DFT results

We ran HSE06 on tetragonal BeHgSi<sub>2</sub>P<sub>4</sub> [I-4] and found that its calculated band-gap energy is 1.91 eV.
When monoclinic PbTiO<sub>3</sub> [P2<sub>1</sub>/m] is calculated with AM05+U, the calculated band-gap energy is 3.01 eV.
We ran r2SCAN on tetragonal Ti<sub>8</sub>In [I4/mmm] and found that its calculated band-gap energy is 0.00 eV.
When Ti2NbAl5 [Pmm2] is calculated with r2SCAN+rVV10, the calculated band-gap energy is 0.00 eV.
We ran LDA on orthorhombic TiTaRe<sub>2</sub> [Pmmm] and found that its calculated band-gap energy is 0.00 eV.
When SnHg4S2Te3 [Cm] is calculated with HSE06, the calculated band-gap energy is 0.00 eV.
We ran HSE06 on monoclinic Sr<sub>3</sub>In<sub>2</sub>As<sub>4</sub> [C2/m] and found that its calculated band-gap energy is 0.79 eV.
When hexagonal BaCaSe<sub>2</sub> [P6<sub>3</sub>/mmc] (in the BaCaS<sub>2</sub> lattice) is calculated with r2SCAN, the calculated band-gap energy is 1.93 eV.